Computed values

Crystal; Space group; Theory; Result
Mg₄PtSr; Pmma; r²SCAN; "Vzz(Pt) -8.18 ×10²¹ V/m²; ηQ(Pt) 0.35"
AuCsI₂; C2/m; r2SCAN+rVV10; "Vzz(Au) -38.0 ×10²¹ V/m²; ηQ(Au) 0.28"
Rb8AuI4Br3; R-3m; r2SCAN+rVV10; "Vzz(Au) -1.78 ×10²¹ V/m²; ηQ(Au) 0.00; magnitude of the Au quadrupole coupling constant 23.6 MHz; highest NQR transition frequency for Au 11.8 MHz"
BaMgCuGa; R3m; r²SCAN; "Vzz(Ga) 3.17 ×10²¹ V/m²; ηQ(Ga) 0.00; magnitude of the Ga quadrupole coupling constant 13.1 MHz; highest NQR transition frequency for Ga 6.55 MHz"
Ba4MgSbO8; Cmmm; r²SCAN; "Vzz(Mg) -0.46 ×10²¹ V/m²; ηQ(Mg) 0.35; magnitude of the Mg quadrupole coupling constant 2.20 MHz; highest NQR transition frequency for Mg 0.644 MHz; Vzz(Sb) 1.28 ×10²¹ V/m²; ηQ(Sb) 0.34"
MgPt₂Sc₂; P4/mbm; r²SCAN; "Vzz(Pt) 12.9 ×10²¹ V/m²; ηQ(Pt) 0.31"
AuF₂O₆S₂; P1̄; r2SCAN+rVV10; "Vzz(Au) -6.89 ×10²¹ V/m²; ηQ(Au) 0.31; magnitude of the Au quadrupole coupling constant 91.1 MHz; highest NQR transition frequency for Au 46.3 MHz"
IrRhSc₄; C2/c; r²SCAN; "Vzz(Ir) 13.6 ×10²¹ V/m²; ηQ(Ir) 0.57; magnitude of the Ir quadrupole coupling constant 268 MHz; highest NQR transition frequency for Ir 141 MHz"
La₅Zn; C2/m; r²SCAN; "Vzz(Zn) -1.09 ×10²¹ V/m²; ηQ(Zn) 0.07; magnitude of the Zn quadrupole coupling constant 3.22 MHz; highest NQR transition frequency for Zn 0.964 MHz"
BiO₁₂W₄; Fmmm; r2SCAN+U; "Vzz(Bi) 6.53 ×10²¹ V/m²; ηQ(Bi) 0.70; magnitude of the Bi quadrupole coupling constant 66.6 MHz; highest NQR transition frequency for Bi 10.7 MHz"
YRhIrGe2; I-4m2; r²SCAN; "Vzz(Ir) -3.43 ×10²¹ V/m²; ηQ(Ir) 0.00"
AgGa₂PtSr; P4/nmm; r²SCAN; "Vzz(Pt) -1.87 ×10²¹ V/m²; ηQ(Pt) 0.00"